DFT results

crystal & space group & system & method & mean distance to the nearest neighbour [Å] & distance between the film's outermost nuclei [Å] & shortest distance between two atoms [Å] \\
\hline
Cd4HgSTe4 & R3m & (11-20) surface, 6.8 Å film & HSE06 & 2.702 & 5.078 & 2.474 \\